First-principles data

Ge3PbSi2 in P3m1, neutral germanium on the lead site (GePb), 24-atom simulation cell
functional: DFT (PBE)
mean outward displacement of first-shell atoms from the defect site: -0.183 Å
maximum change in position of a host atom: 0.230 Å

B2CS in R3m, neutral sulfur vacancy defect (VS), 28-atom simulation cell
functional: DFT (PBEsol)
mean outward displacement of first-shell atoms from the defect site: -0.119 Å
maximum change in position of a host atom: 0.159 Å

LiSe6Ti3 in P-3m1, neutral titanium vacancy defect (VTi) (site 1 of 2), 30-atom simulation cell
functional: PBE+D3(BJ)
mean outward displacement of first-shell atoms from the defect site: -0.065 Å
maximum change in position of a host atom: 0.167 Å

NbS4Sn in P3m1, neutral niobium vacancy defect (VNb), 24-atom simulation cell
functional: r²SCAN+D3(BJ)
mean outward displacement of first-shell atoms from the defect site: -0.027 Å
maximum change in position of a host atom: 0.506 Å

CNNbTa in P3m1, neutral tantalum on the niobium site (TaNb), 36-atom simulation cell
functional: DFT (PBEsol)
mean outward displacement of first-shell atoms from the defect site: -0.007 Å
maximum change in position of a host atom: 0.071 Å

Au4In7Sb in Amm2, neutral Au-on-In antisite (site 3 of 5), 24-atom cell
functional: DFT (PBEsol)
mean outward displacement of first-shell atoms from the defect site: -0.043 Å
maximum change in position of a host atom: 0.111 Å

zinc-blende CdO, neutral oxygen vacancy defect (VO), 32-atom simulation cell
functional: DFT (PBEsol)
mean outward displacement of first-shell atoms from the defect site: -0.255 Å
maximum change in position of a host atom: 0.255 Å

Zr2Ti3N5 in R-3m, neutral Ti vacancy (site 1 of 2), 40-atom cell
functional: DFT (PBEsol)
mean outward displacement of first-shell atoms from the defect site: 0.086 Å
maximum change in position of a host atom: 0.098 Å